DFT results

formula & system & method & remark & difference in gas-referenced transition-state energy between the covered and clean surfaces (covered − clean) [eV] \\
\hline
the reaction Rh(Me-amd)(CO)2* → Rh(CO)2* + Me-amd* on Rh(111) precovered with 7.6 CO per nm² & 1.57 nm² cell, Me-amd: N,N'-dimethylacetamidinate & r²SCAN+rVV10//rev-vdW-DF2 & the same calculation in rev-vdW-DF2 missed its lab check on clean surfaces' barriers; the slab's lower magnetic state isn't used; it binds differently on the clean surface & 1.03 \\